Simulation summary

r²SCAN predicts that Ta<sub>3</sub>SmO<sub>9</sub> in Pmc2<sub>1</sub>, no. 26 (remark: 4f moments left out) has a magnetic moment per atom of 0.00 μ_B/atom.
r²SCAN predicts that ZnHfN2 in P3m1 (elements: metals) has a lowest antisite pair formation energy of 1.21 eV.